Simulation summary

- amorphous SiO2 with 4.1×10¹⁴ OH/cm², reaction O-[C3H9Si]* + AlCl3 → O-AlCl2* + [C3H9Si]Cl at a full inhibitor layer of (dimethylamino)trimethylsilane (bound by SiMe3(NMe2) + H* → SiC3H9* + C2H7N; 2.8 per nm²), less one molecule per cell,, 10 Pa gas pressure, 1.45 nm² cell: transition-state theory on HSE06-D3(BJ)//r2SCAN+rVV10 (remark: not checked against measurements; one patch of a glass that a learned potential made; the slab has a lower form; with estimated vibrations) log10(k/s⁻¹) from the adsorbed state at 250 °C -3.1